Simulation summary

Task: estimate the r²SCAN+rVV10 result for a Cl atom (bonded to Mo, and to Hf of the surface; one of 2 alike) of intact adsorbed MoO2Cl2 on bare monoclinic HfO2(-111) (coverage 0.76 per nm²).
Answer: length of the Cl–Mo bond 2.53 Å, r(Cl_ads–Hf_surf) 2.58 Å and height h above the top non-H atom of the adsorbate-free slab 1.6 Å

Q: What does r²SCAN+rVV10 give for a Cl atom (bonded to Mo, and to W of the surface; one of 2 alike) of intact adsorbed MoCl5 on pristine W(110) (0.88 nm⁻² coverage) (remark: may be in another magnetic state; at best metastable, as a reacted form is lower)?
A: The length of the Cl–Mo bond is 2.47 Å, the r(Cl_ads–W_surf) is 2.41 Å and the height h above the top non-H atom of the adsorbate-free slab is 2.5 Å.

Q: What does r²SCAN+rVV10 give for a Cl atom (in Cl2HMoO; bonded to Mo; one of 2 alike) of reacted MoO2Cl2 (split into Cl2HMoO (with H from the slab, on Ge) and O (on Si)) on Si0.5Ge0.5(100)-(2×1) with the dangling bond of every dimer atom saturated by one H (0.82 nm⁻² coverage) (remark: one random arrangement of the alloy; other products may be lower)?
A: The length of the Cl–Mo bond is 2.27 Å and the height h above the top non-H atom of the adsorbate-free slab is 3.5 Å.

Q: What does r²SCAN+rVV10 give for a Cl atom (in CH3Cl3MoO; bonded to Mo; accepting an H bond from O; one of 3 alike) of the adsorbed product of the step O-MoCl4* + MeOH → O-MoCl3(OMe)* + HCl (earlier: MoCl5 binds at O-H and loses Cl as HCl) on (101) face of alpha-cristobalite SiO2 carrying 4.9 hydroxyls per square nanometre as single silanols (0.61 nm⁻² coverage) (remark: the product may have lower forms)?
A: The length of the Cl–Mo bond is 2.36 Å, the H-to-acceptor distance in the hydrogen bond received from oxygen is 2.12 Å and the height h above the top non-H atom of the adsorbate-free slab is 1.4 Å.